Formula  System  Method  Remark  Result
gaseous GeCl3(OAc)  name: (acetato)trichlorogermane  binary-encounter-Bethe (BEB) theory on G0W0 levels//ωB97X-D3(BJ)  not checked against measurements  electron energy at the peak of the ionization cross section 76 eV
all-amorphous HfO2-on-InGaZnO4 stack  interstitial H (charge +1; 4.0 Å into the amorphous InGaZnO4 from the interface; nearest its centre are H at 0.0 Å, O at 1.0 Å and O at 1.5 Å) in a stack  PBEsol on HSE06 geometries  atoms' shifts narrowly missed their lab check; one small model of the interface  initial-state O 1s binding-energy shift caused by the defect (one atom 1.0 Å from the defect's centre) 1.28 eV; initial-state O 1s binding-energy shift caused by the defect (one atom 1.5 Å from the defect's centre) 0.53 eV; initial-state Ga 2p binding-energy shift caused by the defect (one atom 2.4 Å from the defect's centre) 0.36 eV; initial-state Ga 2p binding-energy shift caused by the defect (mean over 2 atoms 2.5 Å from the defect's centre) 0.28 eV; initial-state O 1s binding-energy shift caused by the defect (one atom 2.5 Å from the defect's centre) 0.16 eV; initial-state In 3d binding-energy shift caused by the defect (one atom 2.6 Å from the defect's centre) 0.33 eV
clean NiSi(010) (Pnma setting, b the shortest axis)  surface Ni atom (bonded to 4 Si, and to S of the adsorbate; 0.2 Å above the adsorbate-free surface's top heavy atom) beside reacted SF4 (split into F2S (on Ni) and 2 × F (on Si)), adsorbed at an areal density of 0.89/nm²  PBEsol ΔSCF on r2SCAN+rVV10 geometries  its lab check passed, but had no case like this; the thin slab distorts; the surface is metastable, as it has a lower form; other products may be lower  core-level Ni 2p3/2 binding-energy shift (relative to the substrate's own line) -0.19 eV
low quartz (silica)  Zr incorporated on the Si sublattice complexed with a K interstitial (Zr(Si)–K(i)), charge +1, atom: K with 8 O at 2.43 to 2.96 Å and 5 Si at 2.99 to 3.13 Å, part of the defect  PBEsol ΔSCF on r2SCAN geometries  such values missed their lab check, which had only other elements  core-level K 2p binding-energy shift (relative to interstitial K at charge +1) -0.11 eV
aqueous conversion of [La(C6H6O7)(H2O)7]⁺ (capped square antiprismatic, singlet, ligand bound by 2 carboxyl O, protonated at alcohol O and carboxyl O) to [La(C6H6O7)(H2O)6]⁺ (dodecahedral, singlet, ligand bound by 2 carboxyl O, protonated at alcohol O and carboxyl O)  balanced by liquid water; ligand, in any protonation state: citrate  PBE0-D3(BJ)/SMD//B3LYP-D4 with no outer waters  not checked against measurements  standard Gibbs energy change at 25 °C -18.7 kJ/mol
adsorbate-free Ru(10-10) surface  ordered monolayer of the thiol C8H18S (R-SH → RS* + ½ H2, R = octyl), 4.36 molecules/nm², 1 per cell  optB88-vdW on rev-vdW-DF2 geometries  not checked against measurements  reaction energy per molecule (from the uncoated surface and the gas, negative if favourable) -3.22 eV
NaCl-type Al0.75Sc0.25N with 2.08% Zn and 2.08% Zr substitution on the cation sublattice  fully relaxed Al34Sc12ZrZnN48 supercell, one special quasi-random structure  HSE06 on r2SCAN+rVV10 geometries  not checked against measurements  highest filled level relative to the wurtzite phase's (aligned at the anions) 0.87 eV; lowest empty level relative to the wurtzite phase's (aligned at the anions) -0.97 eV
cleavage of the ring SiH(OH)(SiH2)5 at its SiH(OH)-SiH2 Si-Si bond by OH⁻ in water, as a cluster model for amorphous silicon  3 added explicit waters, c(etchant) = 1 mol/L, along the associative path  PBE0-D3(BJ)/SMD//B3LYP-D4  this method missed its lab check  Gibbs energy barrier at 25 °C (largest rise from the reactants or any minimum reached first) 61.3 kJ/mol; log10 of the Eyring rate per bond in s⁻¹ (25 °C, 1 mol/L of etchant) 2.1